Calculated properties

crystal & space group & method & lowest optical phonon frequency at Γ (imaginary shown as negative) [cm-1] \\
\hline
monoclinic YInSc₄Al₂N₈ & Cm, #8 & PET-MAD-S 1.6 (machine-learned potential) & 109.4 \\